{"compound": "rock-salt TiC", "system": "P substitutional on Ti", "method": "r²SCAN", "remark": "not checked against measurements", "relaxation volume [Å³]": -3.4, "slope of the formation energy with tensile biaxial strain in the (001) plane [meV/%]": 86, "slope of the formation energy with tensile strain under uniaxial stress along [100] [meV/%]": 34}
{"compound": "clean (010) face of orthorhombic NiSi (Pnma, shortest axis b)", "system": "Si atom (bonded to 3 C and N; one of 2 alike) of intact adsorbed SiMe3(NHSiMe3), surface coverage 0.44 nm⁻²", "method": "PBEsol ΔSCF on r2SCAN+rVV10 geometries", "remark": "its lab check passed, but had no case like this; the thin slab distorts; the surface is metastable, as it has a lower form; at best metastable, as a reacted form is lower", "core-level Si 2p3/2 binding energy (from the Fermi level, calibrated to one measured line) [eV]": 101.56, "core-level Si 2p3/2 binding-energy shift (relative to the substrate's own line) [eV]": 1.79}
{"compound": "TaSi2", "space_group": "P6222", "system": "Be migration by the interstitial mechanism", "method": "r²SCAN", "magnetic moment of Be (at the transition state) [μB]": 0, "relaxation volume (at the transition state) [Å³]": 10.9, "shortest Be-Si distance (at the transition state) [Å]": 2.03, "shortest Be-Ta distance (at the transition state) [Å]": 2.37}
{"compound": "CHOH adsorbate on Ru(10-15) predosed with 0.6 p-cymene per square nanometre", "system": "1.69 nm² cell, cymene: p-cymene", "method": "rev-vdW-DF2", "remark": "this method missed its lab check on clean surfaces; the search may have missed a lower arrangement of the layer", "formation energy (against CH4(g), H2O(g) and H2(g)) [eV]": 0.82}
{"compound": "monoclinic ZrO2", "space_group": "P21/c", "system": "C on O's site, on the O site with 3 Zr neighbours at a mean 2.09 Å, net spin 1 μB at charge +3 and 2 μB at charge +2", "method": "DD-r2SCAN", "remark": "it has rearranged away from the named sites; one charge is never the lowest (negative U); the spin is unsure; such values missed their lab check", "relaxation energy (charge +3, from the geometry of charge +2) [eV]": 2.08}
{"compound": "gas-phase abstraction channel Ni(dmap)2 + OH → Ni(CH3N(CH2)CH2CH(CH3)O)(dmap) + H2O", "system": "dmap: 1-dimethylamino-2-propoxide", "method": "ωB97M-V//ωB97X-D3(BJ) (ωB97X-V for some structures)", "Eckart tunneling factor at the highest transition state (100 °C)": 1, "Eckart tunneling factor at the highest transition state (200 °C)": 1, "Eckart tunneling factor at the highest transition state (300 °C)": 1, "Eckart tunneling factor at the highest transition state (400 °C)": 1}
{"compound": "TaB2", "space_group": "P6/mmm", "system": "Na(i) migration", "method": "r²SCAN", "Bader charge of Na (at the transition state) [e]": 0.68, "magnetic moment of Na (at the transition state) [μB]": 0, "relaxation volume (at the transition state) [Å³]": 20.6, "shortest Na-B distance (at the transition state) [Å]": 1.94, "shortest Na-Ta distance (at the transition state) [Å]": 2.13}
{"compound": "amorphous In-Ga-O with In:Ga = 1:5", "system": "O atom (bonded to 3 Ga; 3.24 Å from the defect) at interstitial H (charge +1; as a hydroxyl; nearest metals Ga at 2.4 Å, Ga at 2.6 Å, Ga at 2.7 Å, In at 2.8 Å and In at 2.9 Å)", "method": "LAK on r2SCAN geometries", "remark": "such values missed their lab check; a learned potential made the glass", "quadrupole coupling C_Q of ¹⁷O [MHz]": 4.03}